First-principles data

diamond cubic Si (Fd-3m), In on Si's site next to interstitial Si, charge 0, spin 1/2, about Cs symmetry, nucleus: Si with 4 Si at 2.36 to 2.37 Å, 4.72 Å from the atom with the most spin
functional: HSE06
remark: probably depends on the cell's size
atomic spin population (Voronoi partitioning): 0.026 electrons
PAW-sphere s spin population of the atom: 0.009 electrons
l = 1 component of the spin population in the atom's PAW sphere: 0.007 electrons

4H-SiC, W in an interstitial position, 4H polytype, charge +1, spin 1/2, about C3v symmetry, nucleus: Si with 4 C at 1.88 to 1.89 Å, 3.67 Å from the atom with the most spin, mean of 3 alike
functional: HSE06
atomic spin population (Voronoi partitioning): 0.006 electrons
PAW-sphere s spin population of the atom: 0.002 electrons
l = 1 component of the spin population in the atom's PAW sphere: 0.003 electrons

monoclinic HfO2, vacancy–F complex (Va_O–F_O), charge 0, spin 1/2, on the O site with 4 Hf at a mean 2.20 Å and the O site with 3 Hf at a mean 2.08 Å, about C1 symmetry, nucleus: Hf with 6 O at 2.03 to 2.28 Å, 3.28 Å from the atom with the most spin
functional: r2SCAN on HSE06 geometries
atomic spin population (Voronoi partitioning): 0.067 electrons